Simulation summary

Task: estimate the r2SCAN+rVV10 result for NaLi2SbBr6 (R3).
Answer: field gradient Vzz (Na) 0.104 ×10²¹ V/m², field gradient's asymmetry (Na) 0.00, quadrupole coupling size (Na) 0.262 MHz, highest NQR line (Na) 0.131 MHz, field gradient Vzz (Sb) -1.30 ×10²¹ V/m² and field gradient's asymmetry (Sb) 0.00

Task: estimate the r2SCAN+U result for GdFeO3 (Pnma).
Answer: field gradient Vzz (Gd) -14.3 ×10²¹ V/m², field gradient's asymmetry (Gd) 0.22, quadrupole coupling size (Gd) 440 MHz, highest NQR line (Gd) 222 MHz, field gradient Vzz (Fe) 1.29 ×10²¹ V/m² and field gradient's asymmetry (Fe) 0.63

Task: estimate the r2SCAN result for Mg2Rh5InB2 (P4/mbm).
Answer: field gradient Vzz (Mg) -0.25 ×10²¹ V/m², field gradient's asymmetry (Mg) 0.41, quadrupole coupling size (Mg) 1.19 MHz, highest NQR line (Mg) 0.347 MHz, field gradient Vzz (In) 3.99 ×10²¹ V/m² and field gradient's asymmetry (In) 0.00

Q: What does r2SCAN+rVV10 give for monoclinic Ba2GeTe5 (No. 8)?
A: The field gradient Vzz (Ba) is 2.52 ×10²¹ V/m², the field gradient's asymmetry (Ba) is 0.74, the quadrupole coupling size (Ba) is 14.4 MHz, the highest NQR line (Ba) is 7.81 MHz, the field gradient Vzz (Ge) is 7.61 ×10²¹ V/m² and the field gradient's asymmetry (Ge) is 0.34.